Calculated properties

La$_{5}$Mg$_{8}$Ge$_{8}$ (space group C2/m) by DFT (r2SCAN) => average atomic basin volume of lanthanum from Bader analysis 24.3 Å3, average atomic basin volume of magnesium from Bader analysis 7.5 Å3, average atomic basin volume of germanium from Bader analysis 40.9 Å3
ZrTi$_{5}$ (space group P$\bar{6}$2m) by DFT (r2SCAN) => average atomic basin volume of zirconium from Bader analysis 22.8 Å3, average atomic basin volume of titanium from Bader analysis 17.3 Å3
Ti$_{5}$MnSn$_{3}$ (space group P6$_{3}$/mcm) by DFT (r2SCAN) => average atomic basin volume of titanium from Bader analysis 12.2 Å3, average atomic basin volume of manganese from Bader analysis 17.5 Å3, average atomic basin volume of tin from Bader analysis 27.4 Å3
CdBeS$_{2}$ (space group Pna2$_{1}$) by DFT (r2SCAN) => average atomic basin volume of cadmium from Bader analysis 19.1 Å3, average atomic basin volume of beryllium from Bader analysis 2.1 Å3, average atomic basin volume of sulfur from Bader analysis 27.6 Å3
Y$_{4}$Sb$_{2}$AsSe (space group P2/m) by r2SCAN+rVV10 => average atomic basin volume of yttrium from Bader analysis 16.3 Å3, average atomic basin volume of antimony from Bader analysis 40.2 Å3, average atomic basin volume of arsenic from Bader analysis 34.9 Å3, average atomic basin volume of selenium from Bader analysis 33.3 Å3
Ag$_{6}$Al (space group C2/m) by DFT (r2SCAN) => average atomic basin volume of silver from Bader analysis 17.8 Å3, average atomic basin volume of aluminum from Bader analysis 11.9 Å3
AgMg(SO$_{4}$)$_{2}$ (space group C2/m) by DFT (r2SCAN) => average atomic basin volume of silver from Bader analysis 15.9 Å3, average atomic basin volume of magnesium from Bader analysis 4.7 Å3, average atomic basin volume of sulfur from Bader analysis 3.5 Å3, average atomic basin volume of oxygen from Bader analysis 14.8 Å3
Ca$_{2}$CuGe$_{3}$ (space group P6/mmm) by DFT (r2SCAN) => average atomic basin volume of calcium from Bader analysis 14.5 Å3, average atomic basin volume of copper from Bader analysis 20.0 Å3, average atomic basin volume of germanium from Bader analysis 26.5 Å3